BaMnGe2S6 in C2/c | DFT-r2SCAN | T_ord (mean field): 66 K | Curie–Weiss temperature: -100 K | energy span of the magnon dispersion: 8.6 meV
BaSrCrAmO6 in C2/c | DFT-HSE06 | calculated band gap Eg: 1.75 eV
TlCuZrTe2Se in Cmcm | r²SCAN+rVV10 | formation energy: -0.80 eV atom⁻¹
Co2MgNi2Y in Imm2 | DFT-r2SCAN | C11: 217 GPa | C12: 59.4 GPa | C13: 116 GPa | C22: 195 GPa | C23: 88.5 GPa | C33: 159 GPa